Within ωB97M-V/SMD//B3LYP-D4, AlCl2(H2O)-NH2(aq) (initial state, bond at the dash not yet attacked) is found to have a Wiberg bond order between the central Al and the leaving N of 0.41, an IAO net charge q(Al) of the central atom of 1.27 e, an intrinsic atomic orbital (IAO) charge of the departing nitrogen of -0.83 e, an energy of the highest occupied molecular orbital of -10.647 eV and an orbital energy of the possibly diffuse LUMO of 0.465 eV.